We ran HSE06-D3(BJ)//r2SCAN+rVV10 with a ωB97M-V cluster correction on the etch step (*Si)GeBr3 + HBr(g) → *SiH + GeBr4(g) (HBr breaking the last Ge-Si back bond) on H-Si(111) surface with each top Si atom singly terminated (lateral cell size: 1.15 nm²) (remark: r2SCAN+rVV10 missed its lab check on barriers) and found that its activation barrier relative to the adsorbed reactants is 2.60 eV, its E(TS) − E(separated reactants) is 2.34 eV, its reverse barrier from the adsorbed products is 2.58 eV and its effective barrier (largest energy rise from an earlier to a later state along the pathway, including desorption) is 2.60 eV.